{"compound": "monoclinic Sn4Ge4SeSTe6", "space_group": "Pm, monoclinic", "method": "DFT (PBEsol)", "formation energy per atom [eV/atom]": -0.22}
{"compound": "tetragonal LaCuCoP2", "space_group": "I-4m2, tetragonal", "method": "r2SCAN meta-GGA", "remark": "doubtful: it relaxed to a cell whose proportions differ from the given one's by over 8%", "formation energy per atom [eV/atom]": -0.85}
{"compound": "monoclinic MgHgO2", "space_group": "C2/c, monoclinic", "method": "rSCAN", "remark": "doubtful: it includes the strain energy of another functional's geometry", "formation energy per atom [eV/atom]": -1.66}
{"compound": "W2Co", "space_group": "I4/mcm", "method": "HSE06 hybrid DFT", "remark": "doubtful: it includes the strain energy of another functional's geometry", "formation energy per atom [eV/atom]": 0.32}
{"compound": "tetragonal Ni6Co8AlRu", "space_group": "I4/mmm, tetragonal", "method": "r2SCAN meta-GGA", "remark": "doubtful", "formation energy per atom [eV/atom]": -0.04}
{"compound": "monoclinic Ni7In3", "space_group": "C2/m, monoclinic", "method": "HSE06 hybrid DFT", "remark": "doubtful: it includes the strain energy of another functional's geometry", "formation energy per atom [eV/atom]": -0.05}
{"compound": "hexagonal Sr3CoC3N3", "space_group": "P6_3/m, hexagonal", "method": "r2SCAN meta-GGA", "formation energy per atom [eV/atom]": -0.77}
{"compound": "cubic K2SCl6", "space_group": "Fm-3m, cubic", "method": "r2SCAN meta-GGA", "formation energy per atom [eV/atom]": -1.15}
{"compound": "hexagonal FePt2", "space_group": "P6_3/mmc, hexagonal", "method": "DFT (PBEsol)", "formation energy per atom [eV/atom]": -0.10}
{"compound": "orthorhombic Cs4BaCaCl4IBr3", "space_group": "Amm2, orthorhombic", "method": "MACE-MPA-0 (machine-learned potential)", "formation energy per atom [eV/atom]": -2.17}
{"compound": "rhombohedral Co2Pd2Ni", "space_group": "R3m, rhombohedral", "method": "PET-OMat-S (machine-learned potential)", "formation energy per atom [eV/atom]": 0.06}
{"compound": "Ca3Ag2Zn", "space_group": "Cmmm", "method": "HSE06 hybrid DFT", "remark": "doubtful: it includes the strain energy of another functional's geometry", "formation energy per atom [eV/atom]": -0.20}
{"compound": "tetragonal WAgCu", "space_group": "I4mm, tetragonal", "method": "DFT (PBEsol)", "formation energy per atom [eV/atom]": 0.40}
{"compound": "tetragonal Nb5Mo4Al", "space_group": "P4/mmm, tetragonal", "method": "OFR2", "remark": "doubtful: it includes the strain energy of another functional's geometry", "formation energy per atom [eV/atom]": -0.15}
{"compound": "B20 nickel monosilicide", "method": "MACE-MPA-0 (machine-learned potential)", "formation energy per atom [eV/atom]": -0.46, "observed": "NiSi (Pnma): formation enthalpy = -89.6 kJ/mol (298 K)"}
{"compound": "monoclinic Cd2MgZnSTe3", "space_group": "Cm, monoclinic", "method": "PET-OMat-S (machine-learned potential)", "formation energy per atom [eV/atom]": -0.59}
{"compound": "Zr5Pt3", "space_group": "P-4m2", "method": "HSE06 hybrid DFT", "remark": "doubtful: it includes the strain energy of another functional's geometry", "formation energy per atom [eV/atom]": -0.84}
{"compound": "trigonal InZnVF6", "space_group": "P312, trigonal", "method": "r2SCAN meta-GGA", "formation energy per atom [eV/atom]": -2.66}
{"compound": "BaCa2Ni3Sn3Ge6", "space_group": "Fmm2", "method": "r2SCAN meta-GGA", "formation energy per atom [eV/atom]": -0.39}
{"compound": "orthorhombic Sr8Bi3SbO2", "space_group": "Amm2, orthorhombic", "method": "PBEsol+D3(BJ)", "remark": "doubtful: it includes the strain energy of another functional's geometry", "formation energy per atom [eV/atom]": -1.71}
{"compound": "Y2HfRh2", "space_group": "P4/mbm", "method": "MACE-MPA-0 (machine-learned potential)", "formation energy per atom [eV/atom]": -0.67}
{"compound": "monoclinic Pd3Pt3AlIn", "space_group": "C2/m, monoclinic", "method": "r²SCAN+D3(BJ)", "formation energy per atom [eV/atom]": -0.55}
{"compound": "TiNbGaC", "space_group": "P63mc", "method": "DFT-LDA", "formation energy per atom [eV/atom]": -0.77}
{"compound": "triclinic Y6NiBr10", "space_group": "P-1, triclinic", "method": "r2SCAN meta-GGA", "formation energy per atom [eV/atom]": -1.94}